DFT results

crystal & case & method & remark & result \\
\hline
bare Si(001) slab with the (2×1) reconstruction & band of the bend of GeH bonded to three Si (2 modes per cell) at the reacting site after the step PH3(g) → PH2* + H* (at the two atoms of one dimer (bare Si and bare Ge)), cell area 2.4 nm² & DFT-PBEsol & not checked against measurements; the product may have lower forms; rough, from few k-points & in-plane IR intensity per cell (x + y) 790 km/mol \\
low-cristobalite SiO2(101) (NH2 coverage: 4.9 nm⁻²) & band of the scissor of NH2 bonded to Si (the higher in wavenumber of 2 such; 4 modes per cell), cell area 1.6 nm² & r²SCAN+rVV10 & not checked against measurements; one of several forms of this termination & per-cell infrared absorption intensity for light polarized normal to the surface 120 km/mol \\
dimerized Ge(100) slab (2×1 reconstruction, one terminal H per dimer atom) & band of the Ge-H stretch of GeH bonded to three Ge (2 modes per cell) at the reacting site before the step Ge-H* + HfCl4 → Ge-HfCl3* + HCl, cell area 1.3 nm² & rev-vdW-DF2 & not checked against measurements & per-cell infrared absorption intensity for light polarized normal to the surface 47 km/mol \\
hydroxylated α-Al2O3(0001) surface with 15.3 bridging OH groups per nm² & band of the O-C stretch of CH3 bonded to O (mixed with the bend of OH bonded to two Al and Hf; one mode per cell) at the reacting site after the step O-H* + Hf(MeCp)2Me(OMe) → O-Hf(MeCp)2(OMe)* + CH4, cell area 1.4 nm² & DFT-PBEsol & not checked against measurements; the product may have lower forms & per-cell infrared absorption intensity for light polarized normal to the surface 19 km/mol \\
hydroxylated monoclinic HfO2(-111), with 2.3 terminal OH and 2.3 bridging OH per nm² & band of the symmetric Si-C stretch of CH3 bonded to Si (one mode per cell) at the reacting site after the step O-H* + SiMe3Cl → O-SiMe3* + HCl, 1.3 nm² cell & r²SCAN+rVV10 & not checked against measurements; the product may have lower forms & per-cell infrared absorption intensity for light polarized normal to the surface 0.7 km/mol \\
β-Si3N4(0001) with 6.0 NH2 and 6.0 NH per nm² & band of the C-H stretch of CH3 bonded to N (the highest in wavenumber of 4 such; one mode per cell) at the reacting site after the step N-H* + Hf(NEtMe)4 → N-Hf(NEtMe)3* + HNEtMe, 1.5 nm² cell & DFT-PBEsol & not checked against measurements; the product may have lower forms; rough, from few k-points & in-plane IR intensity per cell (x + y) 3.3 km/mol \\
OH/H2O-terminated GaN(0001) (3:1 ratio, all surface Ga atoms capped) & band of the torsion of OH bonded to Ga (the 4th highest in wavenumber of 4 such; one mode per cell), cell area 1.0 nm² & DFT-PBEsol & not checked against measurements; the slab has an unscreened polarization field; rough, from few k-points & in-plane IR intensity per cell (x + y) 8.4 km/mol \\
clean Si0.75Ge0.25(001)-2×1 & band of the symmetric Ge-H stretch of GeH3 bonded to Si (one mode per cell) at the reacting site after the step GeH4(g) → GeH3* + H* (at the two atoms of one dimer (bare Si and bare Si)), cell area 2.4 nm² & r²SCAN+rVV10 & not checked against measurements; this method's intensities are noisy on Si and Ge, and weak ones by twofold or more; the product may have lower forms & per-cell infrared absorption intensity for light polarized normal to the surface 6.5 km/mol \\